First-principles data

Ti2SiO6 (space group C2) was studied in r2SCAN, where its SiO2–TiO2 mixing energy (P3221 endmembers as reference) equals 6.989 meV atom⁻¹.